{"formula": "Zn5TeSe4", "sg": "Immm", "xc": "PBEsol", "remark": "without LO-TO splitting", "top zone-centre optical mode [cm^-1]": 181}
{"formula": "HgI2", "sg": "Cmc2_1, No. 36", "case": "under 2 GPa pressure", "xc": "rVV10", "remark": "without LO-TO splitting", "top zone-centre optical mode [cm^-1]": 167, "experiment": "HgI2 (red, P42/nmc) at ambient pressure: highest zone-centre phonon = 144 cm⁻¹ (single crystal, B1g mode; some weaker modes not observed, Raman)"}